According to ωB97M-V//r²SCAN+rVV10, the reaction Mo(cht)(CO)2* + H2 → Mo(cht)(CO)2(H2) (which leaves the surface) on amorphous HfO2 with 6.7 OH per nm², carrying the product of Mo(cht)(CO)3 → Mo(cht)(CO)2* + CO (1.19 nm² cell) (remark: not checked against measurements; one patch of a glass that a learned potential made; the precursor's own reaction is doubtful; the reference surface relaxed to a lower form; the surface rearranged as it relaxed) has a ΔE$_{rxn}$ (separated reactants → adsorbed products) of 0.11 eV, a reaction energy including product desorption, relative to the separated reactants of 1.19 eV and an E$_{des}$ of the gaseous product of 1.08 eV.